Calculated properties

Ir4CoAl5 in P4/mmm
functional: PBEsol+DMFT
largest lasting moment of a d shell in the paramagnet: 0.283 μB
largest instantaneous moment of a d shell: 1.349 μB
mass enhancement of the quasiparticles: 1.343

BaFeRhP2 in I-4m2, no. 119
functional: PBEsol+DMFT
largest lasting moment of a d shell in the paramagnet: 0.204 μB
largest instantaneous moment of a d shell: 1.752 μB
mass enhancement of the quasiparticles: 1.214

NiPSe3 in C2/m, sheet, 1 layer
functional: PBEsol+DMFT
remark: not the ground state
largest lasting moment of a d shell in the paramagnet: 1.780 μB
largest instantaneous moment of a d shell: 1.853 μB

MnGaGe in P4/nmm, no. 129, Bi replacing Ge, 1-in-8 replacement
functional: PBEsol+DMFT
largest lasting moment of a d shell in the paramagnet: 2.103 μB
largest instantaneous moment of a d shell: 2.678 μB

ordered W0.5Mo0.5S2 in Cmm2, no. 35
functional: PBEsol+DMFT
largest lasting moment of a d shell in the paramagnet: 0.038 μB
largest instantaneous moment of a d shell: 1.720 μB

Tl2PdBr4 in P4/mmm, no. 123
functional: PBEsol+DMFT
largest lasting moment of a d shell in the paramagnet: 0.000 μB
largest instantaneous moment of a d shell: 0.798 μB

ReFeP(010) in Pnma, no. 62, 7.5 Å thick film
functional: PBEsol+DMFT
largest lasting moment of a d shell in the paramagnet: 1.239 μB
largest instantaneous moment of a d shell: 2.043 μB
mass enhancement of the quasiparticles: 1.932

MgMnRhPt in F-43m
functional: PBEsol+DMFT
largest lasting moment of a d shell in the paramagnet: 3.906 μB
largest instantaneous moment of a d shell: 4.012 μB

Ti6Zn7 in R-3m
functional: PBEsol+DMFT
largest lasting moment of a d shell in the paramagnet: 0.685 μB
largest instantaneous moment of a d shell: 1.841 μB
mass enhancement of the quasiparticles: 1.408

SrFeRhAs2 in I-4m2, (100) surface, 7.9 Å film
functional: PBEsol+DMFT
largest lasting moment of a d shell in the paramagnet: 2.098 μB
largest instantaneous moment of a d shell: 2.417 μB

B2 RhZn
functional: PBEsol+DMFT
largest lasting moment of a d shell in the paramagnet: 0.078 μB
largest instantaneous moment of a d shell: 1.078 μB
mass enhancement of the quasiparticles: 1.175

BaPdCuSb2 in P4/nmm, no. 129
functional: PBEsol+DMFT
largest lasting moment of a d shell in the paramagnet: 0.009 μB
largest instantaneous moment of a d shell: 0.674 μB
mass enhancement of the quasiparticles: 1.007

MnCu2O5 in C2/m, no. 12
functional: PBEsol+DMFT
largest lasting moment of a d shell in the paramagnet: 0.812 μB
largest instantaneous moment of a d shell: 1.925 μB

V4In2CN in P-3m1, P substituting for C, 1 in 4
functional: PBEsol+DMFT
largest lasting moment of a d shell in the paramagnet: 0.289 μB
largest instantaneous moment of a d shell: 1.856 μB

Mn2PdN in C2/m, O substituting for N, 1 in 8
functional: PBEsol+DMFT
largest lasting moment of a d shell in the paramagnet: 3.706 μB
largest instantaneous moment of a d shell: 3.871 μB

Fe2Co2Ge(0001) in R-3m, no. 166, 4.1 Å thick film
functional: PBEsol+DMFT
largest lasting moment of a d shell in the paramagnet: 2.748 μB
largest instantaneous moment of a d shell: 2.871 μB

HfCrAlC in P-6m2, no. 187
functional: PBEsol+DMFT
largest lasting moment of a d shell in the paramagnet: 1.011 μB
largest instantaneous moment of a d shell: 2.196 μB

IrCo6Ni5 in Cmmm, no. 65
functional: PBEsol+DMFT
largest lasting moment of a d shell in the paramagnet: 1.044 μB
largest instantaneous moment of a d shell: 1.694 μB

CuZnCr4S8 in I-4m2, no. 119, neutral Cu-on-Cr antisite defect, 28-site supercell
functional: PBEsol+DMFT
largest lasting moment of a d shell in the paramagnet: 2.985 μB
largest instantaneous moment of a d shell: 3.236 μB

Ti2CrN3 in C2/m, no. 12, Bi replacing Ti (site 2 of 3), dopant: Bi, 12.5%
functional: PBEsol+DMFT
largest lasting moment of a d shell in the paramagnet: 2.415 μB
largest instantaneous moment of a d shell: 2.776 μB

VW4CrN6 in P3m1
functional: PBEsol+DMFT
largest lasting moment of a d shell in the paramagnet: 0.970 μB
largest instantaneous moment of a d shell: 2.163 μB

Fe2Co3Ga(10-10) in P-3m1, no. 164, 3.4 Å thick film
functional: PBEsol+DMFT
largest lasting moment of a d shell in the paramagnet: 2.736 μB
largest instantaneous moment of a d shell: 2.894 μB

NiBiF5 in C2/c
functional: PBEsol+DMFT
remark: not the ground state
largest lasting moment of a d shell in the paramagnet: 1.928 μB
largest instantaneous moment of a d shell: 1.946 μB

L21 MgNi2Sb
functional: PBEsol+DMFT
largest lasting moment of a d shell in the paramagnet: 0.038 μB
largest instantaneous moment of a d shell: 0.864 μB
mass enhancement of the quasiparticles: 1.206

Y2Ni4AuAs3 in P-4m2, no. 115, neutral Ni vacancy (site 2 of 3), 30-site supercell
functional: PBEsol+DMFT
largest lasting moment of a d shell in the paramagnet: 0.075 μB
largest instantaneous moment of a d shell: 0.990 μB

Ni3AuSb8 in R-3, (0001) surface, 7.3 Å film
functional: PBEsol+DMFT
largest lasting moment of a d shell in the paramagnet: 0.087 μB
largest instantaneous moment of a d shell: 0.975 μB

Rb2NiF4 in I4/mmm
functional: PBEsol+DMFT
largest lasting moment of a d shell in the paramagnet: 1.930 μB
largest instantaneous moment of a d shell: 1.948 μB

Mn2IrRhCo2Al2 in P-4m2, no. 115
functional: PBEsol+DMFT
largest lasting moment of a d shell in the paramagnet: 3.545 μB
largest instantaneous moment of a d shell: 3.715 μB

MnBi2GeS6 in R3, no. 146, Cd replacing Bi (site 1 of 2), 1-in-6 replacement
functional: PBEsol+DMFT
remark: not the ground state; doubtful: the result may owe much to the strain of another method's geometry
largest lasting moment of a d shell in the paramagnet: 4.467 μB
largest instantaneous moment of a d shell: 4.533 μB

Ti2CO, (110) slab, ca. 8 Å thick, outermost titanium exchanged for nickel
functional: PBEsol+DMFT
largest lasting moment of a d shell in the paramagnet: 0.123 μB
largest instantaneous moment of a d shell: 1.450 μB
mass enhancement of the quasiparticles: 1.249

L12 Fe3Ge, Ni replacing Ge, 1-in-8 replacement
functional: PBEsol+DMFT
largest lasting moment of a d shell in the paramagnet: 1.714 μB
largest instantaneous moment of a d shell: 2.295 μB

Ta3Nb2CrC6 in P3m1, no. 156
functional: PBEsol+DMFT
largest lasting moment of a d shell in the paramagnet: 1.578 μB
largest instantaneous moment of a d shell: 2.372 μB